Computed values

When a freestanding (001)-oriented ZrO₂ thin film 2 cation layers thick, cut from the ferroelectric orthorhombic Pca2_1 phase (polar axis ∥ c, 1×2 cell (53 Å²), 1 O²⁻ per cell adsorbed on the (+) face and as many removed from the (−) face, signs from as-cut P) is calculated with HSE06 on r2SCAN+rVV10 geometries (remark: not checked against measurements; the film left that phase as it relaxed, and what it became depends on the search; rough, as the bare film leaves this phase), the per-pair energy of adding charges to the surfaces of the bare film (negative means energetically favourable) is 0.300 eV.
When a freestanding (001)-oriented HfO₂ thin film 6 cation layers thick, cut from the ferroelectric orthorhombic Pca2_1 phase (polar c axis, NH₂⁻ groups added to the positive face and H⁺ ions to the negative face, 1 of each per 26 Å² surface cell) is calculated with one-shot HSE06 on r2SCAN+rVV10 orbitals and geometries (remark: not checked against measurements; rough, as the bare film leaves this phase), the NH₃ adsorption energy per pair of charges placed on the faces, relative to the clean slab (negative if exothermic) is 0.145 eV.
We ran one-shot HSE06 on r2SCAN+rVV10 orbitals and geometries on a freestanding (101)-oriented Hf₀.₅Zr₀.₅O₂ thin film 8 cation layers thick, cut from the ferroelectric orthorhombic Pca2_1 phase (4 H₂O adsorbed for every 37 Å² of each face, alternately stacked Hf and Zr planes, polar direction parallel to c) (remark: the same calculation in r2SCAN+rVV10 missed its lab check; includes the effect of the field from its faces' net charge; it may have no barrier to the lower form; only metastable) and found that its adsorption energy per H₂O relative to the bare film (negative if favorable) is -1.166 eV.